Q: What does r2SCAN+rVV10 give for the reaction SiMe2(nOct)(NMe2) → C12H28NSi* + H* (by C-H scission; SiMe2(nOct)(NMe2) = (dimethylamino)dimethyl(octyl)silane) on bare ruthenium(0001) (1.57 nm² surface unit cell) (remark: not checked against measurements)?
A: The reaction energy (from the separated reactants to the adsorbed products, with the surface annealed) is -2.94 eV.